Crystal, Symmetry, Theory, Compression modulus [GPa]
EuB2S4, "P2_1/c, No. 14", r2SCAN meta-GGA, 52
NiV2S4, "C2/m, No. 12", r2SCAN meta-GGA, 81
Ra2Y2O5, "Pbam, No. 55", r2SCAN meta-GGA, 87
barium metasilicate, "P-1, No. 2", r2SCAN meta-GGA, 66
Y4In4O11, "P1, No. 1", r2SCAN meta-GGA, 139
Nb5Ge4, "Pnma, No. 62", DFT (PBEsol), 183
Ag2HgSiSe2S2, "C2, No. 5", r2SCAN meta-GGA, 49
GdMgScO4, "Pnma, No. 62", r2SCAN meta-GGA, 163
trirutile cobalt(II) antimonate, -, r²SCAN+U, 199
PbHfS3, "Pnma, No. 62", r2SCAN meta-GGA, 32
La4IrHg, "F-43m, No. 216", r2SCAN meta-GGA, 54
NiIr2, "Pnma, No. 62", r2SCAN meta-GGA, 303
CuMg2InSe4, "I-42m, No. 121", r2SCAN meta-GGA, 55
HfSnO4, "Cmmm, No. 65", r²SCAN+U, 216
Cu2ZnGeTe2S2, "Fmm2, No. 42", r²SCAN+rVV10, 68
CsAu3Pb4, "Cmcm, No. 63", r2SCAN meta-GGA, 43
TmCuIn2, I4/mmm, r2SCAN meta-GGA, 76
CaMg4Ga2, "P4_2/mnm, No. 136", r2SCAN meta-GGA, 44
Ba3Pt4Bi4, "Imm2, No. 44", r²SCAN+rVV10, 68
Gd3Ni6Si2, "Im-3m, No. 229", r2SCAN meta-GGA, 122
Cd2Ge3O8, "P4_332, No. 212", r2SCAN meta-GGA, 149
K2CdGeS4, I-42m, r2SCAN meta-GGA, 28
Ni14GaSn, P4/mmm, r2SCAN meta-GGA, 202
Sc2BiS, "R-3m, No. 166", r2SCAN meta-GGA, 80
MgZr5Ru6, "Immm, No. 71", r2SCAN meta-GGA, 185
Mg8V5O16, "P1, No. 1", r²SCAN+U, 166
FeTa3S6, "P6_322, No. 182", r2SCAN meta-GGA, 88
TiAl4C4, "P-3m1, No. 164", r2SCAN meta-GGA, 188
Ti4CN3, Pm-3m, r2SCAN meta-GGA, 290
AcAu3, "P6_3/mmc, No. 194", r2SCAN meta-GGA, 82
sulvanite (Cu3VS4), -, r2SCAN meta-GGA, 47
PtTe2, P-3m1, r²SCAN+D4, 53